DFT results

Pb4S7O [R3] by GGA-PBEsol (remark: doubtful: the cell and its end members may not have kept one structure) => mixing energy relative to PbO2 and PbS2 in the Pa-3 structure 93.71 meV atom⁻¹
Pb4SO7 [No. 146] by SevenNet-0 (machine-learned potential) (remark: doubtful: the cell and its end members may not have kept one structure) => mixing energy relative to PbO2 and PbS2 in the Pa-3 structure 79.52 meV atom⁻¹